## AlN, Y–B complex (Y(Al)–B(Al)), charge +1, spin 1/2, about Cs symmetry, nucleus: N with 4 Al at 1.86 to 1.89 Å, 2.92 Å from the atom with the most spin, mean of 2 alike
HSE06 results
¹⁴N isotropic hyperfine coupling constant: 3.50 MHz
¹⁴N dipolar HFCC A_dip (A∥ = A_iso + 2A_dip): 2.60 MHz
¹⁴N nuclear quadrupole coupling constant: -0.22 MHz
electric field gradient asymmetry parameter: 0.71
atomic spin population (Voronoi partitioning): 0.044 electrons
site-projected net spin of s character (PAW sphere): 0.002 electrons